Computed values

Formula & Symmetry & Case & Theory & Result \\
\hline
Ni2Ge & P-62m & spin-orbit: if heavy & DFT-r2SCAN & electrical resistivity of a square nanowire 8 nm wide at room temperature (r2SCAN, with any SOC correction) 25.3 micro-ohm cm \\
Al₃BeCo₄Fe₄Si₄ & P4̄3m, cubic & spin-orbit: if heavy & DFT-r2SCAN & electrical resistivity of a square nanowire 8 nm wide at room temperature (r2SCAN, with any SOC correction) 31.2 micro-ohm cm \\
Zr₂ScC₃ & C2/m, monoclinic & - & DFT-r2SCAN & electrical resistivity of a square nanowire 8 nm wide at room temperature (r2SCAN, with any SOC correction) 25.3 micro-ohm cm; r2SCAN Drude scattering time τ of electrons at room temperature, including any SOC correction 18.1 fs; phonon-limited resistivity at 77 K from the Ziman formula (r2SCAN, including any spin-orbit correction) 0.40 micro-ohm cm; Drude plasma frequency from r2SCAN, SOC-corrected where applicable 5.16 eV; temperature coefficient of the phonon-limited resistivity at room temperature 0.512 % per K; resistivity anisotropy ρ_max/ρ_min (r2SCAN, with any spin-orbit correction) 1.13 \\
Ti3GeN2 & P63/mmc & - & DFT-r2SCAN & electrical resistivity of a square nanowire 8 nm wide at room temperature (r2SCAN, with any SOC correction) 56.4 micro-ohm cm; r2SCAN Drude scattering time τ of electrons at room temperature, including any SOC correction 8.7 fs; phonon-limited resistivity at 77 K from the Ziman formula (r2SCAN, including any spin-orbit correction) 3.51 micro-ohm cm; Drude plasma frequency from r2SCAN, SOC-corrected where applicable 3.62 eV; phonon-limited TCR at room temperature (r2SCAN, including any SOC correction) 0.437 % per K; ρ_max/ρ_min over crystal directions 1.16 \\
C49 titanium disilicide & Cmcm, orthorhombic & spin-orbit: if heavy & DFT-r2SCAN & electrical resistivity of a square nanowire 8 nm wide at room temperature (r2SCAN, with any SOC correction) 31.9 micro-ohm cm \\
Al₃CuCo & P3m1, trigonal & spin-orbit: if heavy & DFT-r2SCAN & electrical resistivity of a square nanowire 8 nm wide at room temperature (r2SCAN, with any SOC correction) 20.0 micro-ohm cm \\
GaSc₄Ge₃O₄ & P4̄m2, tetragonal & spin-orbit: if heavy & DFT-r2SCAN & electrical resistivity of a square nanowire 8 nm wide at room temperature (r2SCAN, with any SOC correction) 20.8 micro-ohm cm \\
AlSc₄N₄ & I4/mmm, tetragonal & spin-orbit: if heavy & DFT-r2SCAN & electrical resistivity of a square nanowire 8 nm wide at room temperature (r2SCAN, with any SOC correction) 57.7 micro-ohm cm \\